Simulation summary

GGA-PBEsol predicts that SnPb2SSeTe (Amm2) has a highest Gamma-point phonon wavenumber of the calculated cell of 179.2 cm^-1 and a harmonic average of the effective mass of holes over crystal directions of 0.438 m_0.
MACE-MPA-0 (machine-learned potential) predicts that Cu5Ag (P2/m, monoclinic) has a highest Gamma-point phonon wavenumber of the calculated cell of 225.1 cm^-1.